Simulation summary

Compound  System  Theory  Remark  Result
interstitial H near the interface of SiO2 on the polar faces of 4H-SiC (model 3)  2.0 Å into the amorphous SiO2 from interface 2, the C face, (000-1), of 4H-SiC against SiO2, bonded to 1 C at charge +1, bonded to 1 C at charge -1, Fermi level at the VBM of 4H-SiC, against H2 molecules  r2SCAN  one site in one model; includes a wider rearrangement of the stack; its rebonding leaves an atom further out short of a bond; the H stays a proton, with its electrons on the stack's own atoms; not checked against measurements  defect formation energy E_f for q = 0 0.80 eV
cyclo[C(CH)CCCHCH(O)]* on Ir(100)  -  r²SCAN+rVV10//rev-vdW-DF2  the same calculation in rev-vdW-DF2 missed its lab check  formation energy relative to CH4(g), H2O(g) and H2(g) 8.00 eV
O interstitial near the amorphous Al2O3/amorphous SiO2 interface  5.5 Å into the amorphous SiO2 from interface 1, bonded to 2 Si at charge +1, bonded to 2 Si at charge -2, Fermi level at the VBM of amorphous Al2O3, against O2 molecules  HSE06  one site in one model; the defect moves or rebonds away from this site; not converged with the cell's size; not checked against measurements  defect formation energy E_f for q = +1 0.11 eV; defect formation energy E_f for q = 0 0.78 eV
AlH(CH3) adsorbed on Al-terminated θ-CuAl2(001) precovered with 3.8 (Cp) per nm²  1.83 nm² surface supercell  r²SCAN+rVV10//rev-vdW-DF2  the same calculation in rev-vdW-DF2 missed its lab check on clean surfaces; the surface itself rearranges; an adsorbed state may be short-lived; the search may have missed a lower arrangement of the layer  formation energy with respect to solid Al and gas-phase CH4 1.01 eV